First-principles data

[r2SCAN meta-GGA] CaY2Zn (P4/mmm): zz component of the Zn electric-field-gradient tensor in its principal axis system = 1.46 ×10²¹ V/m², Zn quadrupolar asymmetry parameter ηQ = 0.00, Zn NQCC (absolute value) = 4.30 MHz, highest pure quadrupole resonance frequency of zinc = 1.29 MHz
[r²SCAN with HSE06 band edges] Fe3Sn–ZnO(0001) interface (remark: this method failed its lab check): Ec − EF at the interface = -0.08 eV
[r²SCAN+rVV10] tetragonal NbAs(001) grown on cubic ZrIr3(100) (remark: the work of separation and contact potential missed their lab checks): work of separation per unit area = 3.53 J m-2, V_CPD = -0.68 eV
[r²SCAN with hybrid band edges] amorphous Al0.9Si0.1O0.34N0.8/4H-SiC gate stack (remark: a learned potential made the glass; this method missed its lab check): valence band offset (barrier for holes) = 0.86 eV
[r²SCAN with HSE06 band edges] Ba4AgAuO6 (Cmcm), Ba on Ag's site, in the growth that favours it most: ΔEf(q = +1) with the Fermi energy at the VBM = 0.22 eV, ΔEf(q = -1) with the Fermi energy at the VBM = 4.44 eV
[r2SCAN meta-GGA] Sr3IrGa3 (C2/m): zz component of the Ir electric-field-gradient tensor in its principal axis system = -12.8 ×10²¹ V/m², Ir quadrupolar asymmetry parameter ηQ = 0.79, Ir NQCC (absolute value) = 252 MHz, highest pure quadrupole resonance frequency of iridium = 139 MHz
[r²SCAN+SOC] Cr3Ni12Zn (P4/mmm): magnetic anisotropy energy density = 0.037 MJ/m³, magneto-crystalline anisotropy energy E_MCA = 0.010 meV per magnetic atom
[r²SCAN+SOC] Mn4CoPt15 (P4/mmm): μ_orb of Co (spins ∥ c) = 0.064 Bohr magnetons, orbital moment μL of Co for spins parallel to the a axis = 0.070 Bohr magnetons